## In2Ga2AlAs2Sb3 (space group Cm)
HSE06 results
me*: 0.05 m_0

## BSi₂As (space group No. 122)
r2SCAN results
remark: doubtful: the gap is so narrow that the bands may be inverted
me*: 0.29 m_0

## V₂Ca₂O₇ (space group No. 12)
r2SCAN results
remark: doubtful
me*: 2.10 m_0

## Mg3Hg2ZnSe6 (space group P3m1)
LDA results
remark: doubtful: the gap is so narrow that the bands may be inverted
me*: 0.05 m_0

## ZnPb₄TeSe₄ (space group No. 87)
TM results
me*: 0.23 m_0

## SrAlGaS4 (space group I222)
mBJ results
me*: 0.54 m_0

## TaAg₃S₂Te₂ (space group No. 5)
PBEsol results
me*: 0.57 m_0

## Al2Si2O7 (space group C2/m)
TM results
me*: 0.41 m_0

## TlNa₂PSe₄ (space group No. 121)
AM05 results
me*: 1.45 m_0

## Zn₃Mg₂Se₂Te₃ (space group No. 160)
r2SCAN results
me*: 0.19 m_0

## SnGeS4 (space group P-42c)
TASK results
remark: doubtful
me*: 0.35 m_0

## Sn₂Cs₂Br₄ClI (space group No. 38)
r2SCAN results
me*: 0.19 m_0

## CuNaS (space group No. 194)
PBEsol results
me*: 0.09 m_0

## SnHgCu₂S₂Se₂ (space group No. 42)
HSE06 results
me*: 0.09 m_0

## AlY₂ScO₆ (space group No. 12)
r2SCAN results
me*: 0.98 m_0

## FrMgI3 (space group P63/mmc)
optB88-vdW results
me*: 0.45 m_0